Computed values

Li2TiGe2B2O10 (space group C2) | r2SCAN | calculated minimum direct band gap: 4.62 eV